Simulation summary

compound & space group & system & functional & result \\
\hline
h-boron nitride & - & substitutional Er on the B site & r2SCAN+rVV10 & number of unpaired electrons outside 4f shells in charge state +1 1; number of unpaired electrons outside 4f shells in charge state 0 0.0; number of unpaired electrons outside 4f shells in charge state -1 1 \\
Dy2O3 & Ia-3 & C on Dy's site, on the 24d site with 6 O neighbours at a mean 2.28 Å & r²SCAN & number of unpaired electrons outside 4f shells in charge state +1 0.0; number of unpaired electrons outside 4f shells in charge state -1 0.0; number of unpaired electrons outside 4f shells in charge state -2 1; number of unpaired electrons outside 4f shells in charge state -3 0.0 \\